- YPtBi (F-43m): r2SCAN atomic volume 25 Å^3/atom
- Zr2AlSi (Amm2): r2SCAN atomic volume 19 Å^3/atom
- Zn3Al2Te6 (R3): r2SCAN atomic volume 30 Å^3/atom
- Ti2Si2O7 (C2/m): r2SCAN atomic volume 11 Å^3/atom
- PtTeBr2 (P-1): r2SCAN+rVV10 atomic volume 27 Å^3/atom
- AgIn5S8 (F-43m): r2SCAN+rVV10 atomic volume 23 Å^3/atom
- MnFe2Sn3 (Cmmm): r2SCAN atomic volume 19 Å^3/atom
- Cu2CdSnSe3S (Cm): r2SCAN atomic volume 24 Å^3/atom